DFT results

HISS run on O vacancy–H complex near the amorphous Al₂O₃/bixbyite In₂O₃(001) interface, at a depth of 1.9 Å in amorphous Al₂O₃ from interface 1 (remark: one site in one model; shallow levels aren't counted; the passivant doesn't stay bonded at the defect; includes a wider rearrangement of the stack; its depth differs with its charge) finished: stable charge across the gap of bixbyite In2O3 = 3 e